Calculated properties

Within r²SCAN+SOC, BaAsF (Cmcm, No. 63) (biaxially strained by -1% in the (001) plane) (remark: doubtful) is found to have a DOS near EF (about ±0.2 eV) of 0.160 states/eV per atom.